low-density a-InGaZnO4 (ρ = 5.24 g/cm³), metal atom (of those within 4 Å) whose 1s level changes most at interstitial H (charge +1) by r2SCAN (remark: such values missed their lab check; a learned potential made the glass; some sites include a lasting rearrangement of the glass) => size of the quadrupole coupling C_Q of ⁶⁷Zn (mean over 16 sites where that is Zn) 32.1 MHz, size of the quadrupole coupling C_Q of ⁶⁷Zn (lowest of 16 sites where that is Zn) 13.0 MHz, size of the quadrupole coupling C_Q of ⁶⁷Zn (highest of 16 sites where that is Zn) 50.8 MHz, scatter (1σ) of the size of the quadrupole coupling C_Q of ⁶⁷Zn (over 16 sites where that is Zn) 11.1 MHz, size of the quadrupole coupling C_Q of ⁶⁷Zn (mean over the 12 sites where it's bonded to 4 O) 26.6 MHz